Calculated properties

Calculations on CuPt-ordered As$_2$GaIn with SevenNet-0 (machine-learned potential) yield a cell volume per atom of 27 Å^3/atom.